DFT results

Formula	Symmetry	System	Functional	Remark	Energy of substitution [eV]
tetragonal CrRh$_2$Sb	I4/mmm	Mo$_\text{Cr}$, 1 of 8 replaced	MACE-MPA-0 (machine-learned potential)	-	0.6
chalcopyrite magnesium germanium diarsenide	-	Co$_\text{Ge}$, 1 of 10 replaced	r2SCAN	-	1.7
monoclinic hafnium tritelluride (HfTe$_3$)	P2$_1$/m	Ti$_\text{Hf}$, 1 of 8 replaced	optB88-vdW	doubtful: it includes the strain energy of another functional's geometry	0.6
cubic SrMoF$_6$	Fm$\bar{3}$m	O$_\text{F}$, 1 of 24 replaced	r2SCAN	doubtful: the cells may differ in a second way, such as a distortion that only some of them made, so their differences needn't come from the stated change	-0.2
monoclinic Tl$_2$CuAsO$_4$	P2$_1$	P$_\text{As}$, 1 of 4 replaced	HSE06	-	-3.9
MgIrGe	P-62m	Ga substituting for Ge (next to 3 Ir and 6 Mg), 1 in 9	LDA	doubtful: it includes the strain energy of another functional's geometry	0.1
Cr3Si	Pm-3n	Hf substituting for Cr, 1 in 24	HSE06	doubtful: it includes the strain energy of another functional's geometry	0.4
rhombohedral Sb$_3$Se$_4$	R$\bar{3}$m	S$_\text{Se}$ (3-fold site), 1 of 16 replaced	rVV10	-	-0.1
Ti$_2$GaC MAX phase	-	Ir$_\text{Ga}$, 1 of 8 replaced	SevenNet-l3i5 (machine-learned potential)	-	0.4
monoclinic Y$_4$C$_2$Te	P2$_1$/m	I$_\text{Te}$, 1 of 4 replaced	PET-OMAD-S (machine-learned potential)	-	0.9
rutile plumbic oxide	-	Br$_\text{O}$, 1 of 16 replaced	PBEsol	-	1.3
HfRu3C	Pm-3m	Ta substituting for Hf, 1 in 8	optB88-vdW	doubtful: it includes the strain energy of another functional's geometry	1.1
monoclinic Cu$_2$CdSiS$_3$Se	Cm	Te$_\text{S}$ (site 1 of 2), 1 of 12 replaced	LDA	doubtful: it includes the strain energy of another functional's geometry	1.4
trigonal InSiTe$_3$	P$\bar{3}$1m	Lu$_\text{In}$, 1 of 6 replaced	PET-OMat-S+D3(BJ) (machine-learned potential)	-	-2.6
orthorhombic PtIn$_5$	Fmmm	Sn$_\text{In}$ (site 2 of 3), 1 of 20 replaced	BLYP	doubtful: it includes the strain energy of another functional's geometry	0.4
trigonal Nb$_2$Pt$_3$S$_8$Se$_2$	P$\bar{3}$m1	Bi$_\text{Se}$, 1 of 6 replaced	r²SCAN+D3(BJ)	-	0.9